| Formula | Symmetry | Functional | Result |
|---|---|---|---|
| AlAu<sub>2</sub>BaSe<sub>4</sub> | No. 23 | r2SCAN+rVV10 | Al quadrupolar coupling constant C<sub>Q</sub> (absolute value) 0.966 MHz; highest-frequency Al NQR line 0.265 MHz; EFG V<sub>zz</sub> (Se) -25.4 ×10²¹ V/m²; asymmetry parameter η of the Se EFG tensor 0.96 |
| IrNiSrSi<sub>2</sub> | No. 119 | DFT (r2SCAN) | Ni quadrupolar coupling constant C<sub>Q</sub> (absolute value) 10.4 MHz; highest-frequency Ni NQR line 5.19 MHz; EFG V<sub>zz</sub> (Si) -2.57 ×10²¹ V/m²; asymmetry parameter η of the Si EFG tensor 0.84 |